Simulation summary

* Zn3AgAu12 (P4/mmm, #123), neutral native gold interstitial, 32-atom simulation cell: DFT (r2SCAN) (remark: doubtful: a label or description may not fit the structure that was computed) displacement d_max of the most displaced host atom 2.151 Å